{"compound": "Ga6PtRu5", "space_group": "Immm, No. 71", "method": "r2SCAN", "wavelength (dip in reflectance) [nm]": 670, "reflectance (dip in reflectance) [%]": 33}
{"compound": "InPt6Hf", "space_group": "P4/mmm, No. 123", "method": "r2SCAN", "wavelength (dip in reflectance) [nm]": 530, "reflectance (dip in reflectance) [%]": 56}
{"compound": "Co2Mn3", "space_group": "R-3m, No. 166", "method": "r2SCAN", "wavelength (dip in reflectance) [nm]": 500, "reflectance (dip in reflectance) [%]": 52}
{"compound": "AlZn4Sc", "space_group": "C2/m, No. 12", "method": "r2SCAN", "wavelength (dip in reflectance) [nm]": 430, "reflectance (dip in reflectance) [%]": 57}